DFT results

When Zn3Sr2BaO6 (C2) (at a pressure of 4.5 GPa) is calculated with r2SCAN (remark: without LO-TO splitting), the highest optical phonon frequency at Γ is 685 cm^-1.

We ran BEEF-vdW on Al2In2N3P (Cm) (remark: without LO-TO splitting) and found that its highest optical phonon frequency at Γ is 659 cm^-1.

We ran PET-OMAD-S (machine-learned potential) on In6Zr3HfMg2 (I4mm) (at a pressure of 1.5 GPa) (remark: without LO-TO splitting) and found that its highest optical phonon frequency at Γ is 257 cm^-1.

When SrCaSb2O4Cl2 (Amm2) is calculated with PBEsol (remark: without LO-TO splitting), the highest optical phonon frequency at Γ is 590 cm^-1.

When D03 GaFe3 (at a pressure of 6 GPa) is calculated with PBEsol (remark: without LO-TO splitting), the highest optical phonon frequency at Γ is 299 cm^-1.

When Ga3BP4 (Pmm2) is calculated with GFN1-xTB (tight binding) (remark: without LO-TO splitting), the highest optical phonon frequency at Γ is 550 cm^-1.

When SnCdAg2S2Se2 (Fmm2) is calculated with r2SCAN (remark: without LO-TO splitting), the highest optical phonon frequency at Γ is 318 cm^-1.

We ran SevenNet-l3i5 (machine-learned potential) on C15 Cr2Zr (Fd-3m) (remark: without LO-TO splitting) and found that its highest optical phonon frequency at Γ is 316 cm^-1.

When MoYN3 (Cmcm) is calculated with PET-OMAD-S (machine-learned potential) (remark: without LO-TO splitting), the highest optical phonon frequency at Γ is 921 cm^-1.

We ran LDA on SnNbS2Se2 (P-6m2) (remark: without LO-TO splitting) and found that its highest optical phonon frequency at Γ is 366 cm^-1.

When RhKS2 (R-3m) is calculated with r2SCAN (remark: without LO-TO splitting), the highest optical phonon frequency at Γ is 327 cm^-1.

When L12 Ni3Pt (Pm-3m) is calculated with WC (remark: without LO-TO splitting), the highest optical phonon frequency at Γ is 300 cm^-1.